Simulation summary

α-cristobalite SiO2(101) with 4.9 Si-H per nm², etch step (*O)3SiH + H2O(g) → (*O)2SiH(OH) + *OH (H2O breaking the Si-O back bond), 1.63 nm² cell | HSE06-D3(BJ)//r²SCAN+rVV10 with a ωB97M-V cluster correction (remark: r2SCAN+rVV10 missed its lab check on barriers) | Ea (from the adsorbed state): 1.55 eV | energy of the transition state with respect to the infinitely separated reactants: 1.33 eV | backward activation energy Ea,b: 0.82 eV | effective barrier (largest energy rise from an earlier to a later state along the pathway): 1.55 eV
β-Si3N4(0001) with 6.0 NH2 and 6.0 NH per nm², reaction N-SiH(NMe2)2* + NH3 + NH3 → N-SiH(NH2)(NMe2)* + HNMe2 + NH3 (co-reactant's ligand exchange; following N-H* + SiH(NMe2)3 → N-SiH(NMe2)2* + HNMe2; the grafted Si is bonded to one NH of the surface), 1.50 nm² cell | HSE06-D3(BJ)//r²SCAN+rVV10 with a CCSD(T) cluster correction (remark: r2SCAN+rVV10 missed its lab check on barriers) | activation energy Ea measured from the adsorbed state: 1.75 eV | barrier height measured from the separated reactants: 1.10 eV | reverse barrier from the adsorbed products: 1.51 eV
(111) surface of germanium with every outermost atom terminated by a single hydrogen atom, etch step (*Ge)SiH(OH)2 + H2O(g) → *GeH + SiH(OH)3(g) (H2O breaking the last Si-Ge back bond), simulation cell of 1.25 nm² | RPBE//r²SCAN+rVV10 (remark: r2SCAN+rVV10 missed its lab check on barriers) | Ea (from the adsorbed state): 1.10 eV | energy of the transition state with respect to the infinitely separated reactants: 0.96 eV | reverse barrier from the adsorbed products: 1.74 eV
otherwise H-covered Si(111), reaction Si3H8(g) → Si2H5* + SiH3* (dissociative adsorption) at two neighbouring top atoms (bare Si and bare Si), 1.15 nm² cell | r²SCAN+rVV10 (remark: this method missed its lab check on barriers; a lower path may exist) | Ea from the adsorbed state: 0.52 eV | ETS − E(separated reactants): 0.13 eV | ΔE‡_rev: 2.96 eV | overall reaction barrier, maximum energy rise from any state to a subsequent state: 0.52 eV